At the PBEsol on HSE06 geometries level, a pair made of an In atom occupying a Ga lattice site and a Mn atom occupying a Ga lattice site (InGa–MnGa) in wurtzite GaN (P6$_{3}$mc) (charge +2, spin 1, about C1 symmetry, nucleus: N with 1 Mn at 1.82 Å and 3 Ga at 2.04 Å, 1.82 Å from the atom with the most spin, mean of 2 alike) shows an isotropic part of the nitrogen-14 hyperfine tensor of -1.32 MHz, a ¹⁴N dipolar HFCC A$_{dip}$ (A∥ = A$_{iso}$ + 2A_dip) of -1.28 MHz, a ¹⁴N quadrupole coupling constant e²qQ/h of 0.68 MHz and a net unpaired spin inside the atomic Voronoi polyhedron of 0.019 electrons.

According to PBEsol on HSE06 geometries, a pair made of a Mg atom occupying an Al lattice site and an Al-site vacancy (MgAl–VAl) in w-AlN (charge -1, spin 3/2, about Cs symmetry, nucleus: N with 2 Al at 1.83 Å and 1 Mg at 2.02 Å, with the most spin) has an isotropic part of the nitrogen-14 hyperfine tensor of 7.90 MHz, a ¹⁴N dipolar HFCC A$_{dip}$ (A∥ = A$_{iso}$ + 2A_dip) of 10.1 MHz, a ¹⁴N quadrupole coupling constant e²qQ/h of 4.81 MHz and a net unpaired spin inside the atomic Voronoi polyhedron of 0.730 electrons.

According to r²SCAN on HSE06 geometries, Mg on B's site next to interstitial H in BN (F-43m) (charge +1, spin 1/2, about Cs symmetry, nucleus: N with 4 B at 1.55 to 1.57 Å, 2.36 Å from the atom with the most spin, mean of 2 alike) (remark: probably depends on the cell's size; in a test radical the isotropic part was over 25% off the all-electron value) has an isotropic part of the nitrogen-14 hyperfine tensor of 4.11 MHz and a ¹⁴N dipolar HFCC A$_{dip}$ (A∥ = A$_{iso}$ + 2A_dip) of 3.14 MHz.

According to DD-PBE0 on HSE06 geometries, Rh at an interstitial site (Rh$_{i}$) in beta-Si$_{3}$N$_{4}$ (charge +1, spin 1, about S6 symmetry, nucleus: N with 3 Si at 1.76 Å and 1 Rh at 2.46 Å, 2.46 Å from the atom with the most spin, mean of 6 alike) has an isotropic part of the nitrogen-14 hyperfine tensor of 7.02 MHz, a ¹⁴N dipolar HFCC A$_{dip}$ (A∥ = A$_{iso}$ + 2A_dip) of 1.83 MHz, a ¹⁴N quadrupole coupling constant e²qQ/h of -1.41 MHz and a net unpaired spin inside the atomic Voronoi polyhedron of 0.059 electrons.